Computed values

## SrCeO₃ (P3m1), biaxially strained by -2% in the (0001) plane
DFT (PBE) results
strain-induced change in total energy: 9.762 meV per atom
mean in-plane stress σ∥ (positive = tensile): -4.922 GPa

## PtMoTe₄ (P6̄m2), biaxially strained by -1% in the (0001) plane
rev-vdW-DF2 results
remark: doubtful
strain-induced change in total energy: 1.238 meV per atom

## Mo3TlTe3 (P63/m), -1.5% uniaxial strain along [11-20]
DFT (PBEsol) results
strain-induced change in total energy: 0.787 meV per atom
stress along the uniaxial loading direction (positive for tension): -0.619 GPa

## In₅Ga₃Te₃Se₅ (Cm), -2% strain applied along the [010] axis
DFT-LDA results
strain-induced change in total energy: 2.351 meV per atom
stress along the uniaxial loading direction (positive for tension): -1.337 GPa

## In₂GaAlO₆ (P6̄m2), +3% strain applied along the [0001] axis
DFT (PBE) results
strain-induced change in total energy: 6.181 meV per atom
stress along the uniaxial loading direction (positive for tension): 6.060 GPa

## CoNbS₄, ultrathin sheet, uniaxial strain of +1.5% parallel to the shortest primitive vector, no Poisson relaxation
MACE-MPA-0+D3(BJ) (machine-learned potential) results
strain-induced change in total energy: 2.614 meV per atom
uniaxial stress as force per unit width (positive for tension): 1.886 N/m

## VO₂(R), -1% strain applied along the [001] axis
DFT-LDA results
remark: doubtful
strain-induced change in total energy: 1.386 meV per atom
stress along the uniaxial loading direction (positive for tension): -2.300 GPa

## Ge₂Sb₂Te₅ (Cm), (001)-plane biaxial strain: +3%, cell clamped out of plane
rev-vdW-DF2 results
remark: doubtful
strain-induced change in total energy: 15.28 meV per atom

## BaCuGaP₂ (I4̄m2), -1% strain applied along the [100] axis
DFT (PBEsol) results
strain-induced change in total energy: 0.912 meV per atom

## LaLuAl₂O₆ (I4̄2m), biaxially strained by +3% in the (001) plane
MACE-MPA-0 (machine-learned potential) results
strain-induced change in total energy: 16.63 meV per atom
mean in-plane stress σ∥ (positive = tensile): 7.913 GPa

## ordered GaTe₀.₅Se₀.₅ (P6₃mc), (0001)-plane biaxial strain: +3%, cell clamped out of plane
PBE+D3(BJ) results
strain-induced change in total energy: 13.26 meV per atom
mean in-plane stress σ∥ (positive = tensile): 2.565 GPa

## ordered In₀.₅Ga₀.₅S, ultrathin sheet, in-plane εxx = εyy = +1%
RPBE results
strain-induced change in total energy: 1.403 meV per atom
average in-plane stress σ2D (+ tensile, − compressive): 0.704 N/m

## Ba2SrPbO (P4/mmm), +3.6% biaxial strain in the (001) plane, other dimensions held
DFT (PBE) results
remark: doubtful
strain-induced change in total energy: 17.84 meV per atom

## SnSiO4 (Pc), +1% biaxial strain in the (001) plane
DFT (PBEsol) results
strain-induced change in total energy: 0.672 meV per atom
mean in-plane stress σ∥ (positive = tensile): 0.673 GPa

## AgInCr2O8 (I-4), +1.6% biaxial strain in the (001) plane
DFT (PBE) results
remark: doubtful
strain-induced change in total energy: 2.066 meV per atom
mean in-plane stress σ∥ (positive = tensile): 1.784 GPa

## zincblende CdS, +1% strain applied along the [001] axis
PBE+D3 results
strain-induced change in total energy: 0.208 meV per atom
stress along the uniaxial loading direction (positive for tension): 0.265 GPa